{"formula": "rhombohedral CaB2GeO6", "sg": "R-3", "xc": "AM05", "average volume per atom [A^3/atom]": 10}
{"formula": "tetragonal LaMnGe", "sg": "P4/nmm", "case": "-2% uniaxial strain parallel to [001]", "xc": "PET-OMat-S (machine-learned potential)", "average volume per atom [A^3/atom]": 22}
{"formula": "orthorhombic Au2GeTe3", "sg": "Imm2", "xc": "LDA", "average volume per atom [A^3/atom]": 30}
{"formula": "ScMnAl", "sg": "Imma", "xc": "PBEsol", "average volume per atom [A^3/atom]": 16}